Computed values

Within transition-state theory on ωB97M-V//r2SCAN+rVV10, the reaction [C6H5S]* + Hf(NMe2)4 → NMe2* + [C6H5S]Hf(NMe2)3 (Hf(NMe2)4 = tetrakis(dimethylamido)hafnium) at a full inhibitor layer of benzenethiol (bound by PhSH + OH* → C6H5S* + H2O; 4.2 per nm²) on amorphous HfO2 surface with an OH density of 6.7 nm⁻² (in-plane cell area 1.19 nm², pressure of the gas 10 Pa) (remark: not checked against measurements; from a constrained structure, not a true saddle; one patch of a glass that a learned potential made; with estimated vibrations) is found to have a decadic logarithm of the rate coefficient in s⁻¹ for reaction out of the adsorbed state at 250 °C of -13.6. An O atom (bonded to 4 In; 2.91 Å from the defect) at an O vacancy holding one H (charge +1; as H on metal; the missing O was bonded to 2 In and 2 Ga; nearest metals Ga at 2.0 Å, In at 2.1 Å, Ga at 2.3 Å, In at 2.7 Å and Ga at 3.3 Å) in amorphous indium-gallium oxide (3:1 In:Ga) was studied in HSE06 on r2SCAN geometries (remark: such values missed their lab check; a learned potential made the glass; the sign means little, as η is near 1), where its ¹⁷O quadrupole coupling constant (C_Q) equals 1.22 MHz. Within a collision-limit estimate on PBE0-D3(BJ) with Lindemann falloff, the gas-phase reaction AlCpCl2 → AlCpCl + Cl (remark: not checked against measurements) is found to have a log k upper limit (base 10, k in s⁻¹) at 300 °C and 100 Pa N2 of -25.5. Within r2SCAN+rVV10, MoCl5 adsorbed on a full inhibitor layer of butanethiol (bound by BuSH → C4H9S* + ½ H2; 5.9 per nm²) on bare Mo(110) (1.54 nm² cell) (remark: it binds more strongly between the inhibitors; the adsorbed precursor is ionized, so this holds only at about one per cell) is found to have a d_min(Mo_molecule–H_inhibitor) of 2.75 Å, a Δz of the precursor's Mo from the undisturbed layer's top heavy atom, positive above it of 2.9 Å and a net charge of the adsorbed molecule by Bader charge analysis of -0.74 e. Within transition-state theory on rev-vdW-DF2//r2SCAN+rVV10, the reaction [C2H6N]* + Mo(PhEt)2 → [C2H6N]Mo(PhEt)* + PhEt (Mo(PhEt)2 = bis(ethylbenzene)molybdenum) at a full inhibitor layer of bis(dimethylamino)dimethylsilane (bound by SiMe2(NMe2)2 → SiC4H12N* + C2H6N*; 1.1 per nm²) on bare TiN(100) surface (in-plane cell area 1.78 nm², pressure of the gas 10 Pa) (remark: not checked against measurements; a structure isn't fully relaxed; from a constrained structure, not a true saddle; the true top may be higher; with estimated vibrations) is found to have a log10 of the site-normalised net rate (s⁻¹) at 150 °C, parallel reactions not considered of -19.1, a log10 of the site-normalised net rate (s⁻¹) at 250 °C, parallel reactions not considered of -15.8 and a log10 of the site-normalised net rate (s⁻¹) at 350 °C, parallel reactions not considered of -13.5. Within transition-state theory on r2SCAN+rVV10, one Ar atom in P2O5-SiO2 glass with an atomic ratio Si:P of 8:1 (model composition Si32P4O74) (at the bottleneck of one simulation cell, within a ring of 8 Si, 2 P and 10 O, centered 2.11 Å from the nearest atom of the unperturbed glass, shortest contact Ar···O 2.81 Å) (remark: not checked against measurements; the glass is a bond-switching model; uncertain by an order of magnitude or more; a real film may be far more permeable) is found to have a decimal logarithm of the permeability P (mol m⁻¹ s⁻¹ Pa⁻¹) of that simulation cell in the dilute-gas limit at 25 °C of -30.6, a decimal logarithm of the permeability P (mol m⁻¹ s⁻¹ Pa⁻¹) of that simulation cell in the dilute-gas limit at 200 °C of -24.5, a decimal logarithm of the permeability P (mol m⁻¹ s⁻¹ Pa⁻¹) of that simulation cell in the dilute-gas limit at 400 °C of -21.4 and a decimal logarithm of the permeability P (mol m⁻¹ s⁻¹ Pa⁻¹) of that simulation cell in the dilute-gas limit at 900 °C of -18.2. Within r2SCAN+rVV10, Y- and Ta-codoped o-Hf0.5Zr0.5O2 (Pca2₁), Y at 6.25% and Ta at 6.25% of the cation sublattice (0 GPa, Hf14Zr14Y2Ta2O64 quasirandom supercell, single configuration) is found to have a cell volume per cation of 33.66 Å^3 and a mean polar displacement of the anions from their fluorite sites of 0.285 Å. Within DFT (r2SCAN), an additional beryllium atom in the amorphous W2N matrix (largest-void insertion with ionic relaxation, mean of the per-site values) (remark: this method missed its lab check; a learned potential made the glass; the glass settled further at some sites; single hops understate the barrier to diffusion) is found to have an activation energy of the lowest-barrier elementary jump of 0.91 eV and an E_sol at the saddle point of the easiest hop, referenced to bulk Be of 0.49 eV. B33 ZrAl ((110) single crystal, transport along [001], fully diffuse surface scattering (p = 0)) was studied in r2SCAN + a Boltzmann size-effect model (remark: not checked against measurements; its bulk resistivity comes from a calculation that missed its lab check), where its square-wire resistivity at 295 K and 5 nm linewidth equals 70.6 micro-ohm cm, its square-wire resistivity at 295 K and 10 nm linewidth equals 56.7 micro-ohm cm and its square-wire resistivity at 295 K and 20 nm linewidth equals 49.3 micro-ohm cm. Within HSE06 on r2SCAN+rVV10 geometries, zinc blende AlN with B on 16.7% of the cation sites (stress-free, one quasi-random Al40B8N48 cell) (remark: not checked against measurements) is found to have a valence band edge relative to the wurtzite VBM, with levels aligned at the anions of -0.15 eV and a shift of the conduction band minimum from its wurtzite-phase value, referenced to the anions of -1.68 eV. the gas-phase ion-pair formation e⁻ + CH2=C=O → CH2C⁺ + O⁻ + e⁻ (parent molecule: ketene) was studied in B2GP-PLYP-D3(BJ)//ωB97X-D3(BJ) (remark: not checked against measurements), where its thermochemical reaction threshold ΔE(0 K) equals 17.21 eV. Within DFT-PBEsol, YNiC2 (space group Amm2) (r2SCAN structure, axes a < b < c) (remark: the lattice has imaginary phonons at 295 K in one or more functionals) is found to have an areal ballistic conductance for transport normal to the (111) plane of 0.423 ×10¹⁵ S/m². Within PBEsol on HSE06 geometries, the C_N–C_Si pair in beta-Si3N4 (space group P63/m, #176) (charge +2, spin 1/2, on the N site with 3 Si at a mean 1.73 Å, about Cs symmetry, nucleus: Si with 4 N at 1.71 to 1.74 Å, 2.78 Å from the atom with the most spin, mean of 2 alike) is found to have a Voronoi atomic spin population ρ of 0.022 electrons. A Zn atom (neighbours O at 1.91, 1.91 and 2.06 Å; nearest metal Ga at 3.05 Å; 2.19 Å from the defect) at an O vacancy (charge +2; the missing O was bonded to 1 In and 3 Zn; nearest metals Zn at 2.2 Å, In at 2.2 Å, Zn at 2.4 Å, Zn at 2.5 Å and Zn at 3.3 Å) in InGaZnO4 in the amorphous phase was studied in HSE06 on r2SCAN geometries (remark: such values missed their lab check; a learned potential made the glass), where its ⁶⁷Zn quadrupole coupling C_Q (eQV_zz/h) equals 39.3 MHz and its electric-field-gradient (EFG) asymmetry η equals 0.82. Within rev-vdW-DF2, Si-terminated tetragonal MoSi2(112) with one Mo atom 3.1 Å below the surface replaced by Ti is found to have a vertical position of Ti above the clean surface's outermost atoms of -2.99 Å, a distance of Ti from the ideal lattice position of 0.08 Å, a d_min(Ti–Si) of 2.61 Å, a d_min(Ti–Mo) of 3.12 Å, a QTAIM charge of Ti of 1.08 e and a Δr_max (host atoms) of 0.25 Å. Within BEEF-vdW on rev-vdW-DF2 geometries, an ordered monolayer of the alkene C14H12 (Si-H* + R-CH=CH2 → Si-CH2CH2R*, R = biphenyl-4-yl) on H-passivated Si(111) surface with one H per top-layer Si (2-molecule cell, 5.21 molecules/nm²) (remark: this kind of calculation missed its lab check; such changes were mostly too negative) is found to have a surface-dipole contribution to the work function change on coating (vacuum-level step, no band bending) of -0.71 eV.